First-principles data

Formula  Space group  System  Functional  Remark  Result
rhombohedral LaAlO3  -  substitutional boron impurity at the aluminum site  DFT (r2SCAN)  this charge state isn't settled  d_min(B–O), q = +4 1.45 Å; off-center displacement of B (charge state +4) 0.61 Å; d_min(B–O), q = +2 1.46 Å; off-center displacement of B (charge state +2) 0.68 Å; d_min(B–O), q = +1 1.39 Å; off-center displacement of B (charge state +1) 0.91 Å
monoclinic ZrO2  #14  interstitial boron  hybrid DFT (HSE06)  -  d_min(B–O), q = -3 1.54 Å